DFT results

We ran rev-vdW-DF2 on the reaction Al(N(CH3)2)3Cl* → Al(N(CH3)2)3* + Cl* on Al/Sc-terminated Al3Sc(111) (remark: this method puts whole depositions too far uphill) and found that its reaction energy for separately adsorbed reactants and products is 0.00 eV.

We ran HSE06 on Co substituting for Zr (CoZr) in monoclinic O<sub>2</sub>Zr (P2<sub>1</sub>/c) (total magnetization (μB): 4 for q = +1, 5 for q = 0) (remark: the same atoms are lower as another defect; the spin is unsure; the host also self-traps holes; from an extrapolated curve; such barriers missed their lab check, and real ones can be far lower) and found that its classical barrier for hole capture at charge state 0 (configuration-coordinate diagram) is 0.04 eV and its Marcus hole-capture barrier, q = 0 is 0.05 eV.

We ran HSE06 on the complex formed by C at a substitutional site and a N interstitial (C<sub>Si</sub>–N<sub>i</sub>) in Si (charge 0, spin 1/2, about C1 symmetry, nucleus: Si with 1 N at 1.73 Å, 1 C at 1.91 Å and 1 Si at 2.37 Å, with the most spin) and found that its net spin within the atom's Voronoi cell is 0.422 electrons, its s-orbital spin population in the atom's PAW sphere is 0.029 electrons, its p contribution to the site's PAW-sphere spin magnetisation is 0.142 electrons and its atomic d spin population ρ<sub>d</sub> (PAW sphere) is 0.005 electrons.

When C54 TiSi<sub>2</sub> with Cl substituted on Si sites at the (101) twin boundary (one impurity atom per 0.80 nm², a being the shortest cell edge and c the longest) is calculated with PBEsol (remark: not checked against measurements), the free-surface minus interface segregation energy per solute atom (Rice-Wang, negative = embrittling), with the most stable site on either fracture surface is -3.26 eV.

When SiTa<sub>2</sub>V<sub>3</sub> (P6<sub>3</sub>/mmc) (at the r2SCAN equilibrium geometry) is calculated with PBEsol + Boltzmann transport with a constant mean free path (remark: the same calculation in r2SCAN missed its lab check), the Hall carrier density at 295 K from the absolute value of the average Hall coefficient is 5.71 ×10²² cm⁻³ and the μ<sub>Hall</sub>/ℓ (T = 295 K, MFP ℓ in nm) is 0.927 cm²/(V s).

We ran RPBE//rev-vdW-DF2 on the surface reaction cyclo[CH<sub>2</sub>CH<sub>2</sub>CH<sub>2</sub>CH<sub>2</sub>CHCH](ads) → cyclo[CH<sub>2</sub>CH<sub>2</sub>CH<sub>2</sub>CHCHCH](ads) + H(ads) on Co(0001) and found that its apparent activation energy relative to the gas-phase reactant is 0.88 eV.

When Cl at the coherent interface of Rh(111) with Ru(0001) (one solute atom per 0.75 nm², matched at 1:1 surface cells, rotated by 0°, Ru strained by -0.6% and -0.6%) is calculated with r2SCAN (remark: this method missed its lab check; an idealized interface, with no sites tried inside the Ru; the host has moments that may be an artifact; the conductor would break within itself first), the free-surface minus interface segregation energy per solute atom (Rice-Wang, negative = embrittling), with the solute on the Ru fracture surface is -5.13 eV and the change in work of separation per unit area (solute on the Ru fracture surface) is -1.10 J/m².

When Ir(CH2CHCHCH2)Cp adsorbed on Ir(111) is calculated with rev-vdW-DF2 (remark: this method missed its lab check), the formation energy (against Ir(CH2CHCHCH2)Cp(g)) is -1.01 eV and the formation energy with Ir(s), CH<sub>4</sub>(g) and H<sub>2</sub>(g) as reference states is 10.39 eV.